Computed values

ZnIrSr2 (11-20) in R3m, #160, 19.5 Å thick layer by DFT (PBEsol) -> density of states within about 0.2 eV of the Fermi energy 0.647 states/eV per atom
Al2Pt2LaMg (10-10) in P-3m1, #164, 11.4 Å thick layer by r2SCAN meta-GGA -> density of states within about 0.2 eV of the Fermi energy 0.588 states/eV per atom
Ga2Ca3Ge2 (010) in Immm, #71, 11.1 Å thick layer by DFT-LDA -> density of states within about 0.2 eV of the Fermi energy 0.440 states/eV per atom
CaY2Ag6 in P6/mmm, (10-10) surface, 14.0 Å film by r²SCAN+SOC -> density of states within about 0.2 eV of the Fermi energy 0.688 states/eV per atom
Al3NiRu2 (110) in P4/mmm, #123, 8.4 Å thick layer by r²SCAN+rVV10 -> density of states within about 0.2 eV of the Fermi energy 0.699 states/eV per atom
Al2Ti (010) in Pmmn, #59, 5.6 Å thick layer by DFT-LDA -> density of states within about 0.2 eV of the Fermi energy 0.974 states/eV per atom
Sr3PdSn3Bi2 in P-62m, (10-10) surface, 7.1 Å film by r²SCAN+SOC -> density of states within about 0.2 eV of the Fermi energy 0.253 states/eV per atom
V2Se3 in Cm, (010) surface, 20.6 Å film by DFT (PBEsol) -> density of states within about 0.2 eV of the Fermi energy 0.536 states/eV per atom, spin polarisation near the Fermi level -2.86 %, maximum local spin moment 0.891 μ_B